Simulation summary

The Cl_{O}–La_{Zr} center in monoclinic zirconium(IV) oxide [P2₁/c, no. 14] (charge +1, spin 1/2, on the O site with 3 Zr at a mean 2.09 Å, about C1 symmetry, nucleus: Zr with 7 O at 2.06 to 2.26 Å, 2.26 Å from the atom with the most spin) was studied in r2SCAN on HSE06 geometries (remark: this charge is never the stable one; the isotropic part is numerically unsure by about 3 MHz; the isotropic part lacks core polarization; in a test radical the isotropic part was over 25% off the all-electron value), where its isotropic hyperfine parameter a for zirconium-91 equals 6.79 MHz.

Within DD-PBE0 on HSE06 geometries, the Ta_{Hf}–Hᵢ center in HfZrO₄ (hafnium zirconate) [Pc, no. 7] (polar orthorhombic phase, Hf and Zr in alternate (001) planes, charge -1, spin 1/2, about C1 symmetry, nucleus: Zr with 7 O at 2.03 to 2.27 Å, 3.42 Å from the atom with the most spin) (remark: hardly checked against measurements for such a metal; the isotropic part is numerically unsure by about 3 MHz; the isotropic part lacks core polarization) is found to have an isotropic hyperfine parameter a for zirconium-91 of -10.2 MHz.